Computed values

compound; space group; system; theory; IP [eV]
Ag3AuS2; R-3m; (02-21) surface; r2SCAN meta-GGA; 5.71